## Mg2Ca3As2S2 [P-3m1]
DFT (r2SCAN) results
calculated density: 3.03 g/cm³
energy above the lowest-energy combination of other phases: 26 meV atom⁻¹
E_coh: 4.07 eV per atom

## Ni2TeS2 [P-3]
r2SCAN+rVV10 results
mean atomic volume: 17.2 A^3/atom

## Mn3B [P4_2/n]
DFT (r2SCAN) results
bulk modulus B0: 152 GPa

## indium monosulfide [Pnnm]
DFT (r2SCAN) results
bulk modulus B0: 27 GPa

## GaZn3N3 [Cmc2_1]
DFT (r2SCAN) results
calculated density: 6.34 g/cm³
energy above the lowest-energy combination of other phases: 79 meV atom⁻¹
E_coh: 3.22 eV per atom

## AlAgI4 [I-4]
hybrid DFT (HSE06) results
computed smallest direct gap: 4.19 eV

## HfBa3Se5 [C2/c]
DFT (r2SCAN) results
mean atomic volume: 31.5 A^3/atom

## RuMnLaO6 [P312]
hybrid DFT (HSE06) results
computed E_gap: 2.61 eV

## Be6Cu3Co5 [P4/mmm]
DFT (r2SCAN) results
formation energy per atom: -0.13 eV per atom

## InTiCo2 [P6_3/mmc]
DFT (r2SCAN) results
calculated density: 7.80 g/cm³
energy above the lowest-energy combination of other phases: 170 meV atom⁻¹
E_coh: 4.23 eV per atom
total density of states (TDOS) at EF: 0.59 per eV per atom

## InTi [P4/mmm]
DFT (r2SCAN) results
net spin moment: 0.00 μ_B/atom

## In2Co3P4 [P2_1/m]
r2SCAN+rVV10 results
remark: the magnetic order is undecided
net spin moment: 0.04 μ_B/atom